{"formula": "oxygen-vacancy–nitrogen complex near the interface of SiO2-capped polar Al0.25Ga0.75N", "case": "a-SiO2, 1.0 Å from interface 1 on metal-polar Al0.25Ga0.75N(0001)", "xc": "HSE06", "remark": "one site in one model", "total spin magnetisation in charge state +1 [μB]": 0.00, "shortest bond length of the N atom, to O, charge state +1 [angstrom]": 1.468, "intrinsic atomic orbital (IAO) partial charge of N in charge state +1 [e]": -0.58}
{"formula": "hexagonal La2O3", "sg": "P-3m1", "case": "Hf on La's site next to interstitial O, charge +2, spin 1/2, about C1 symmetry, nucleus: O with 1 O at 2.43 Å and 5 La at 2.65 to 2.77 Å, with the most spin", "xc": "HSE06", "integrated p spin density inside the atomic PAW sphere [electrons]": 0.592}
{"formula": "reaction Al(CH3CH(CH2)CH3)3* + Ni(tmeda)Cl2* → Al(CH3CH(CH2)CH3)3Cl* + Ni(tmeda)Cl* on Al-terminated NiAl(100)", "case": "tmeda: tetramethylethylenediamine", "xc": "harmonic transition-state theory on RPBE//rev-vdW-DF2", "remark": "only an estimate, as no saddle converged", "log10 of the forward rate constant in site⁻¹ s⁻¹ at 200 °C and unit coverages": 1.7, "log10 of the forward rate constant in site⁻¹ s⁻¹ at 300 °C and unit coverages": 3.9, "log10 of the forward rate constant in site⁻¹ s⁻¹ at 400 °C and unit coverages": 5.5, "log₁₀(k_−1/s⁻¹), reverse step, per site with θ = 1 for each reacting adsorbate, T = 300 °C": 1.2}
{"formula": "reaction Co(tmeda)Cl2* → CoCl2* + tmeda* on Si-terminated CoSi2(111) precovered with 5.4 CH3 per nm²", "case": "1.49 nm² cell, tmeda: tetramethylethylenediamine", "xc": "rev-vdW-DF2", "remark": "this method missed its lab check on clean surfaces' barriers; the surface itself rearranges; any barrier to entering the layer is left out; DFT didn't follow the whole path", "transition-state level on the energy profile, with the gas-phase reactant as zero [eV]": -1.02}
{"formula": "argutite (GeO2)", "case": "platinum at the germanium position (PtGe), charge +1, spin 1/2, about D2h symmetry, nucleus: Ge with 6 O at 1.85 to 1.92 Å, 2.94 Å from the atom with the most spin, mean of 2 alike", "xc": "PBEsol on HSE06 geometries", "remark": "the isotropic part lacks core polarization", "isotropic hyperfine coupling A_iso of the ⁷³Ge nucleus [MHz]": 2.57, "⁷³Ge dipolar hyperfine constant T (A∥ = a_iso + 2T) [MHz]": -0.02}
{"formula": "clean Ir(111)", "case": "C atom (in C7H9; bonded to H and 2 C, and to Ir of the surface; C-C 1.44 to 1.48 Å, C-surface Ir 2.19 Å; one of 3 alike) of the adsorbed product of the step Ru(EtCp)2 → Ru(EtCp)* + EtCp*, at a coverage of 0.98/nm²", "xc": "PBEsol ΔSCF on r²SCAN+rVV10 geometries", "remark": "not checked against measurements; the product may have lower forms", "core-level C 1s binding-energy shift (relative to C bonded to H, 2 C and Ru in gaseous Ru(EtCp)2, the lower in binding energy of 2 such, after adding the adsorbate-free surface's work function) [eV]": 0.08}
{"formula": "a-In-Ga-O (cation ratio In:Ga = 1:5)", "case": "O atom (bonded to 3 Ga; 2.79 Å from the defect) at interstitial H (charge -1; as a hydroxyl; nearest metals Ga at 2.6 Å, Ga at 2.6 Å, Ga at 2.7 Å, Ga at 2.8 Å and Ga at 3.0 Å)", "xc": "r²SCAN", "remark": "such values missed their lab check; a learned potential made the glass; metals trap two of the electrons, and in HSE06 such forms are almost never as stable as charge +1; includes a lasting rearrangement of the glass", "¹⁷O C_Q [MHz]": 6.04, "quadrupolar asymmetry parameter η_Q": 0.62}
{"formula": "ordered In0.25Al0.75As", "sg": "No. 215", "case": "titanium at the indium position (TiIn), chemically ordered alloy", "xc": "HSE06", "distance between Ti and its nearest neighbor As in the +1 charge state [angstrom]": 2.48, "titanium displacement from the lattice site in the +1 charge state [angstrom]": 0.02, "distance between Ti and its nearest neighbor As in the 0 charge state [angstrom]": 2.53, "titanium displacement from the lattice site in the 0 charge state [angstrom]": 0.01, "distance between Ti and its nearest neighbor As in the -1 charge state [angstrom]": 2.57, "titanium displacement from the lattice site in the -1 charge state [angstrom]": 0.01}
{"formula": "bond scission of adsorbed CCHCH2CHCCHCO that gives CCHCH2CHCCHC* and O* on platinum (111)", "xc": "rev-vdW-DF2", "remark": "not checked against measurements", "reaction energy with each species adsorbed separately [eV]": 1.16}
{"formula": "4H-SiC", "sg": "P63mc", "case": "Sc on Si's site next to interstitial C, on the quasi-cubic site of Si, net spin 0 μB at charge +3 and 1 μB at charge +2", "xc": "DD-r²SCAN", "remark": "the same atoms are lower as another defect; one charge is never the lowest (negative U); an unsure charge correction; such values missed their lab check", "luminescence band width at 0 K for capture of an electron by the defect with charge +3 [eV]": 0.47}
{"formula": "tetragonal (P42/nmc) phase of Hf0.5Zr0.5O2 doped with Sc on 12.5% of cation sites, with 3.12% of the O sites vacant for charge compensation", "case": "in-plane lattice fixed to the polar phase's (001) plane at 0% biaxial strain, most stable orientation of this phase, one Hf14Zr14Sc4O62 special quasirandom structure", "xc": "LDA", "remark": "the same calculation in r2SCAN+rVV10 missed its lab check", "energy above the polar Pca2_1 film [meV per formula unit]": -1.4}
{"formula": "amorphous In-Ga-Zn oxide (In:Ga:Zn = 1:2:1)", "case": "O atom (bonded to 2 In, 1 Ga and 1 Zn; to 2 In and 1 Ga without the defect; 3.59 Å from the defect) at an O vacancy holding two H (charge +2; as one H on metal and a hydroxyl; the missing O was bonded to 2 Ga and 1 Zn; nearest metals Ga at 1.7 Å, Zn at 2.1 Å, Ga at 2.9 Å, Ga at 3.1 Å and Zn at 3.3 Å)", "xc": "LAK on r²SCAN geometries", "remark": "such values missed their lab check; a learned potential made the glass; includes a lasting rearrangement of the glass", "¹⁷O C_Q [MHz]": 2.37}
{"formula": "gas-phase ion-pair formation e⁻ + Pt(CO)3(py) → Pt(CO)2(py)⁻ (as loosely held pieces) + CO⁺ + e⁻", "case": "py: pyridine", "xc": "ωB97M-V//ωB97X-D3(BJ)", "remark": "not checked against measurements", "reaction threshold energy from thermochemistry at 0 K [eV]": 14.22}
{"formula": "a-In-Ga-O (cation ratio In:Ga = 3:1)", "case": "O atom (neighbours In at 2.13 Å (which has 6 O), In at 2.14 Å (5 O), In at 2.19 Å (6 O), In at 2.20 Å (7 O)), undefected host, quenched structure no. 7, broadening width 1 eV, energies corrected to reproduce the experimental peak in ZnO", "xc": "r²SCAN with a full core hole", "remark": "not checked against measurements; a learned potential made the glass", "O K-edge absorption intensity at the top of peak 1 of 3 (as a cross section) [Mb]": 1.23, "O K-edge XAS peak cross-section (peak 2 of 3) [Mb]": 0.77, "oxygen K-edge X-ray absorption cross section at peak 3 of 3 [Mb]": 0.61}
{"formula": "a-Ga-Zn-O (cation ratio Ga:Zn = 5:1)", "case": "O atom (bonded to 4 Ga; 3.73 Å from the defect) at interstitial H (charge -1; as H on metal; nearest metals Ga at 1.7 Å, Zn at 1.7 Å, Ga at 3.0 Å, Ga at 3.1 Å and Ga at 3.2 Å)", "xc": "r²SCAN", "remark": "not checked against measurements; a learned potential made the glass; usually not the lowest form at this charge; includes a lasting rearrangement of the glass; without the cell's charged background, about 0.2 eV higher per unit of positive charge; with the core hole its sign may differ", "O 1s binding energy shift without final-state effects, relative to the O average in the defect-free film [eV]": 0.66, "ΔE_B(O 1s, initial state) with respect to the same site in the defect-free cell [eV]": -0.25}
{"formula": "W", "sg": "No. 229", "case": "antimony diffusion via vacancies, substitutional on the W site, paired with V_W", "xc": "r²SCAN", "q_Bader(Sb) at the transition state [e]": -0.34, "transition-state antimony magnetic moment [μB]": 0, "V_rel (saddle point) [Å^3]": -1.1, "minimum Sb-W distance at the transition state [angstrom]": 2.76}